Computed values

Crystal, System, Functional, Remark, Initial-state O 1s core-level binding energy shift relative to the O average in the defect-free film [eV], Initial-state chemical shift of the O 1s XPS binding energy from the same atom's defect-free value [eV]
amorphous phase of InGaZnO₄ (3 K/ps quench), "O atom (bonded to 2 In and 1 Zn; to 2 In, 1 Ga and 1 Zn without the defect; 2.65 Å from the defect) at an O vacancy (charge 0; the missing O was bonded to 2 In, 1 Ga and 1 Zn; nearest metals Zn at 1.5 Å, In at 1.9 Å, Ga at 2.1 Å, In at 3.0 Å and Ga at 3.6 Å)", DFT-r2SCAN, not checked against measurements; a learned potential made the glass; includes a lasting rearrangement of the glass; with the core hole its sign may differ, -0.78, -0.27